## Al₄ZnFe₃ (space group No. 123)
r²SCAN results
resistivity times mean free path along worst axis: 17.8 ×10⁻¹⁶ Ω m²
spin polarisation of current: -25 %

## Cu₂EuBaSb₂ (space group No. 164)
r2SCAN+rVV10 results
resistivity times mean free path along worst axis: 385 ×10⁻¹⁶ Ω m²
spin polarisation of current: 95 %

## NiPd3Te2 (space group Ibam)
r²SCAN results
resistivity times mean free path along worst axis: 19.4 ×10⁻¹⁶ Ω m²

## Al₆Ir₅Co (space group No. 65)
r²SCAN results
resistivity times mean free path along worst axis: 27.2 ×10⁻¹⁶ Ω m²
spin polarisation of current: -19 %

## CrEuO₄ (space group No. 141)
r²SCAN results
resistivity times mean free path along worst axis: 69.6 ×10⁻¹⁶ Ω m²
spin polarisation of current: 100 %

## Al₃ScTh₂ (space group No. 194)
r²SCAN results
resistivity times mean free path along worst axis: 29.7 ×10⁻¹⁶ Ω m²

## InIr₂Si₂ (space group No. 139)
r²SCAN results
resistivity times mean free path along worst axis: 28.4 ×10⁻¹⁶ Ω m²

## NiMg₂ (space group No. 70)
r²SCAN results
resistivity times mean free path along worst axis: 18.3 ×10⁻¹⁶ Ω m²

## Rh₂MnTa (space group No. 139)
r²SCAN results
resistivity times mean free path along worst axis: 76.9 ×10⁻¹⁶ Ω m²

## ZrPt5Al (space group P4/mmm)
r²SCAN results
resistivity times mean free path along worst axis: 41.0 ×10⁻¹⁶ Ω m²

## Nb₂Sr₃O₇ (space group No. 139)
r²SCAN results
resistivity times mean free path along worst axis: 421 ×10⁻¹⁶ Ω m²

## SrCuZrS3 (space group Cmcm)
r²SCAN results
resistivity times mean free path along worst axis: 510 ×10⁻¹⁶ Ω m²
spin polarisation of current: 4 %

## PtPd₅La₂ (space group No. 55)
r²SCAN results
resistivity times mean free path along worst axis: 23.2 ×10⁻¹⁶ Ω m²

## MnCa₃N₄ (space group No. 62)
r²SCAN results
resistivity times mean free path along worst axis: 101 ×10⁻¹⁶ Ω m²
spin polarisation of current: 100 %

## Y11Ir4In9 (space group Cmmm)
r²SCAN results
resistivity times mean free path along worst axis: 63.9 ×10⁻¹⁶ Ω m²

## Sc₄SbS₂ (space group No. 63)
r²SCAN results
resistivity times mean free path along worst axis: 53.1 ×10⁻¹⁶ Ω m²

## RhAs2 (space group Pnnm)
r²SCAN results
resistivity times mean free path along worst axis: 32.5 ×10⁻¹⁶ Ω m²

## Al₂AuZr₂ (space group No. 12)
r²SCAN results
resistivity times mean free path along worst axis: 28.3 ×10⁻¹⁶ Ω m²

## cementite-type tricobalt carbide
r²SCAN results
resistivity times mean free path along worst axis: 14.1 ×10⁻¹⁶ Ω m²
spin polarisation of current: 54 %

## Pt2PdAl (space group P4/mbm)
r²SCAN results
resistivity times mean free path along worst axis: 14.4 ×10⁻¹⁶ Ω m²

## Ru₅Ta₂SiB₂ (space group No. 127)
r²SCAN results
resistivity times mean free path along worst axis: 55.6 ×10⁻¹⁶ Ω m²

## Cu₄TiZr (space group No. 123)
r²SCAN results
resistivity times mean free path along worst axis: 57.6 ×10⁻¹⁶ Ω m²
spin polarisation of current: -28 %

## Ca2AuZn3Al4 (space group P-4m2)
r²SCAN results
resistivity times mean free path along worst axis: 15.2 ×10⁻¹⁶ Ω m²

## NiZrSc (space group No. 8)
r²SCAN results
resistivity times mean free path along worst axis: 48.9 ×10⁻¹⁶ Ω m²
spin polarisation of current: 8 %

## AlAu₂Sr (space group No. 62)
r²SCAN results
resistivity times mean free path along worst axis: 45.8 ×10⁻¹⁶ Ω m²

## GaRuSc₂ (space group No. 123)
r²SCAN results
resistivity times mean free path along worst axis: 15.2 ×10⁻¹⁶ Ω m²

## DyIrSi3 (space group I4mm)
r²SCAN results
resistivity times mean free path along worst axis: 20.8 ×10⁻¹⁶ Ω m²

## InNi₈Zr₃ (space group No. 160)
r²SCAN results
resistivity times mean free path along worst axis: 18.7 ×10⁻¹⁶ Ω m²
spin polarisation of current: 27 %

## Sn₂Pd₄Sr (space group No. 140)
r²SCAN results
resistivity times mean free path along worst axis: 21.3 ×10⁻¹⁶ Ω m²

## Ga₂CuPtCa (space group No. 119)
r²SCAN results
resistivity times mean free path along worst axis: 13.7 ×10⁻¹⁶ Ω m²

## Ti2Ni4Al3 (space group P-3m1)
r²SCAN results
resistivity times mean free path along worst axis: 16.9 ×10⁻¹⁶ Ω m²

## AgY₂Sb₄ (space group No. 115)
r2SCAN+rVV10 results
resistivity times mean free path along worst axis: 40.8 ×10⁻¹⁶ Ω m²